Crystal, Symmetry, Case, Method, Remark, Formation energy E_f [eV]
YbAl2Ge2, "P-3m1, trigonal", "neutral Yb monovacancy, 30-atom cell, from the pure elements", DFT-HSE06, doubtful: it includes the strain energy of another functional's geometry, 3.28